1. clean anatase TiO₂(101), F atom (bonded to Ti of the surface) of reacted SiF4 (split into F3Si (on O and Ti) and F (on Ti)), at a coverage of 0.86/nm²: PBEsol ΔSCF on r²SCAN+rVV10 geometries (remark: its lab check passed, but had no case like this; other products may be lower) binding energy E_b of the fluorine 1s level with respect to the vacuum level of the surface without adsorbates (calibrated to one measured line) 689.35 eV
2. clean (-111)-oriented monoclinic HfO₂ surface, F atom (in F5W; bonded to W; 2.8 Å above the adsorbate-free surface's top heavy atom) of the adsorbed product of the step WF6 → WF5* + F*, at a coverage of 0.76/nm²: r²SCAN ΔSCF on r²SCAN+rVV10 geometries (remark: its lab check passed, but had no case like this; the product may have lower forms) binding energy E_b of the fluorine 1s level with respect to the vacuum level of the surface without adsorbates (calibrated to one measured line) 690.08 eV
3. bare W(110), F atom (bonded to N; one of 3 alike) of intact adsorbed NF3, coverage 0.88 per nm²: r²SCAN ΔSCF on r²SCAN+rVV10 geometries (remark: its lab check passed, but had no case like this; at best metastable, as a reacted form is lower) F 1s BE (vs. E_F, one-point calibration to experiment) 686.00 eV
4. β-Si3N4(0001) with 6.0 F and 6.0 NH per nm², surface F atom (bonded to Si, and to Hf of the adsorbate; 0.1 Å below the adsorbate-free surface's top heavy atom) beside intact adsorbed HfF4, coverage 0.67 per nm²: PBEsol ΔSCF on r²SCAN+rVV10 geometries (remark: its lab check passed, but had no case like this) binding energy E_b of the fluorine 1s level with respect to the vacuum level of the surface without adsorbates (calibrated to one measured line) 692.68 eV
5. Si(111) slab with every first-layer Si singly terminated by F, surface F atom (bonded to Si, and to Zr of the adsorbate; level with the adsorbate-free surface's top heavy atom) beside reacted ZrCl4 (split into Cl3FZr (with F from the slab, on F) and Cl (on Si)), at a coverage of 0.87/nm²: r²SCAN ΔSCF on r²SCAN+rVV10 geometries (remark: its lab check passed, but had no case like this; an idealized termination; other products may be lower) binding energy E_b of the fluorine 1s level with respect to the vacuum level of the surface without adsorbates (calibrated to one measured line) 692.47 eV
6. α-cristobalite SiO2(101) with 2.4 OSiMe3 and 2.4 OH per nm², F atom (bonded to Si of the surface) of reacted SF4 (split into CH3F3S (with CH3 from the slab, with no bond to the surface) and F (on Si)), coverage 0.61 per nm²: HSE06 ΔSCF on r²SCAN+rVV10 geometries (remark: its lab check passed, but had no case like this; one of several forms of this termination; other products may be lower) binding energy E_b of the fluorine 1s level with respect to the vacuum level of the surface without adsorbates (calibrated to one measured line) 691.01 eV
7. bare β-Ga₂O₃ (010) surface, F atom (bonded to Ga of the surface) of reacted WF6 (split into F5W (on Ga and O) and F (on Ga)), at a coverage of 0.73/nm²: HSE06 ΔSCF on r²SCAN+rVV10 geometries (remark: its lab check passed, but had no case like this; the surface is metastable, as it has a lower form; other products may be lower) binding energy E_b of the fluorine 1s level with respect to the vacuum level of the surface without adsorbates (calibrated to one measured line) 689.05 eV
8. bare Cu(100) surface, F atom (bonded to 2 Cu of the surface; F-surface Cu 2.01 Å) of reacted SF6 (split into F3S (with no bond to the surface) and 3 × F (on Cu)), at a coverage of 0.99/nm²: PBEsol ΔSCF on r²SCAN+rVV10 geometries (remark: its lab check passed, but had no case like this; other products may be lower) F 1s BE (vs. E_F, one-point calibration to experiment) 683.10 eV